Simulation summary

[DFT (LDA)] ordered Al0.25Ga0.75N (No. 215) (remark: doubtful: it includes the strain energy of another functional's geometry): mixing energy relative to GaN and AlN in the F-43m structure = -1.967 meV per atom
[PET-OMAD-S (machine-learned potential)] ordered Al0.75Ga0.25N (No. 215): mixing energy relative to GaN and AlN in the F-43m structure = -2.099 meV per atom